DFT results

The point defect P_{As} in tetragonal MgPd7As2Te2 (I4/mmm) (1 in 4) was studied in TM, where its density of electronic states g(E) within roughly 0.4 eV on either side of the Fermi level equals 0.409 states/eV per atom.
trigonal CrWOs6 (P-3m1) was studied in SG4, where its density of electronic states g(E) within roughly 0.4 eV on either side of the Fermi level equals 0.789 states/eV per atom.